DFT results

tetragonal PbTe2 in I4/mcm, no. 140, Br-on-Te substitution (BrTe), 1 in 16 by DFT (PBEsol) → electronic DOS in a window of about ±0.4 eV centered on the Fermi energy 0.241 states/eV per atom
rhombohedral YTa2Ni9 in R-3m, no. 166, neutral Ta vacancy (VTa), 36-atom cell by vdW-DF2 → electronic DOS in a window of about ±0.4 eV centered on the Fermi energy 1.056 states/eV per atom
cubic TiPdZn2 in F-43m, no. 216 by OFR2 → electronic DOS in a window of about ±0.4 eV centered on the Fermi energy 0.483 states/eV per atom
cubic SrFeO3, Al-on-Fe substitution (AlFe), 1 in 8 by r2SCAN+rVV10 → electronic DOS in a window of about ±0.4 eV centered on the Fermi energy 0.135 states/eV per atom, total magnetization of the cell 26.6 μ_B, highest spin moment of any atom 3.304 μ_B
SrAgCuSi2 in I-4m2, Pt substituting for Ag, 1 in 5 by HSE06 hybrid DFT → electronic DOS in a window of about ±0.4 eV centered on the Fermi energy 0.287 states/eV per atom
tetragonal La2Au4ZnGa3 in P-4m2, no. 115, Li-on-Ga substitution (LiGa) (5-fold site), 1 in 12 by HSE06 hybrid DFT → electronic DOS in a window of about ±0.4 eV centered on the Fermi energy 0.470 states/eV per atom
tetragonal TiAgCuAl in P4mm, no. 99, neutral Al-on-Ag antisite defect (AlAg), 32-atom cell by vdW-DF-cx → electronic DOS in a window of about ±0.4 eV centered on the Fermi energy 0.648 states/eV per atom
PdCuZnAl in P4mm, neutral Al-on-Pd antisite, 32-atom cell by vdW-DF-cx → electronic DOS in a window of about ±0.4 eV centered on the Fermi energy 0.273 states/eV per atom
orthorhombic La2ScIr4Ga3 in C222, no. 21, Pd-on-Ir substitution (PdIr) (site 3 of 3), 1 in 12 by HSE06 hybrid DFT → electronic DOS in a window of about ±0.4 eV centered on the Fermi energy 0.416 states/eV per atom
hexagonal Sc6MnBi2 in P-62m, no. 189 by HSE12s → electronic DOS in a window of about ±0.4 eV centered on the Fermi energy 0.599 states/eV per atom
orthorhombic Fe2CoPt3 in Cmmm, no. 65 by DFT (PBEsol) → electronic DOS in a window of about ±0.4 eV centered on the Fermi energy 0.907 states/eV per atom, spin polarisation near the Fermi level -44.33 %, polycrystalline shear modulus in the Voigt-Reuss-Hill approximation 112.6 GPa, polycrystalline Young's modulus (Hill) 291.6 GPa, highest spin moment of any atom 3.009 μ_B, ν (Hill average) 0.295
Hf2Ta2C3 in P-1, neutral C interstitial, 35-atom cell by HSE06 hybrid DFT → electronic DOS in a window of about ±0.4 eV centered on the Fermi energy 0.217 states/eV per atom
V2Ru3Ir3 in P-6m2, neutral Ru vacancy, 24-atom cell by r2SCAN meta-GGA → electronic DOS in a window of about ±0.4 eV centered on the Fermi energy 0.893 states/eV per atom
hexagonal Mg4Zn3 in P6/mmm, no. 191, Ag-on-Mg substitution (AgMg) (14-fold site), 1 in 24 by r2SCAN+D3(BJ)-ATM → electronic DOS in a window of about ±0.4 eV centered on the Fermi energy 0.294 states/eV per atom
tetragonal Ta4W5Mo in P4/mmm, no. 123 by SG4 → electronic DOS in a window of about ±0.4 eV centered on the Fermi energy 0.594 states/eV per atom
PtAgF4 in Fmmm, Ir substituting for Pt, 1 in 4 by DFT (PBEsol) (remark: doubtful) → electronic DOS in a window of about ±0.4 eV centered on the Fermi energy 0.827 states/eV per atom, spin polarisation near the Fermi level -37.78 %, total magnetization of the cell 4.907 μ_B, highest spin moment of any atom 1.259 μ_B
monoclinic YCu2O4 in C2/c, no. 15 by r2SCAN meta-GGA (remark: doubtful: the cells may differ in a second way, such as a distortion that only some of them made, so their differences needn't come from the stated change) → electronic DOS in a window of about ±0.4 eV centered on the Fermi energy 0.231 states/eV per atom, spin polarisation near the Fermi level 88.69 %, highest spin moment of any atom 0.352 μ_B
rhombohedral Ba6IrPtAu2 in R3, no. 146, neutral Ba vacancy (VBa) (site 1 of 2), 30-atom cell by DFT (PBEsol) → electronic DOS in a window of about ±0.4 eV centered on the Fermi energy 0.639 states/eV per atom
tetragonal Y2Pd3RhGe4 in P-4m2, no. 115, neutral Pd vacancy (VPd) (4-fold site), 40-atom cell by HSE06 hybrid DFT → electronic DOS in a window of about ±0.4 eV centered on the Fermi energy 0.396 states/eV per atom
orthorhombic Ru3NiAl4 in Pmmm, no. 47, Ag-on-Ni substitution (AgNi), 1 in 4 by MGGAC → electronic DOS in a window of about ±0.4 eV centered on the Fermi energy 0.376 states/eV per atom
monoclinic Ba2InTe4 in P21/m, no. 11, neutral Te-on-In antisite defect (TeIn), 28-atom cell by HSE06 hybrid DFT (remark: doubtful: the cells may differ in a second way, such as a distortion that only some of them made, so their differences needn't come from the stated change) → electronic DOS in a window of about ±0.4 eV centered on the Fermi energy 0.106 states/eV per atom
monoclinic La4IrPdTe2 in P2/m, no. 10, neutral Ir vacancy (VIr), 32-atom cell by HSE06 hybrid DFT → electronic DOS in a window of about ±0.4 eV centered on the Fermi energy 0.564 states/eV per atom
tetragonal BaTiPt in P4/nmm, no. 129, Ni-on-Pt substitution (NiPt), 1 in 8 by DFT-LDA → electronic DOS in a window of about ±0.4 eV centered on the Fermi energy 1.107 states/eV per atom
Fe6MnCo2 in R-3 by PBEsol+SOC → electronic DOS in a window of about ±0.4 eV centered on the Fermi energy 1.006 states/eV per atom, highest spin moment of any atom 2.289 μ_B, largest absolute orbital contribution to an atom's magnetic moment 0.076 μ_B, excess enthalpy over a mechanical mixture of P-3m1 Fe2Co and P-3m1 Fe2Mn 9.355 meV per atom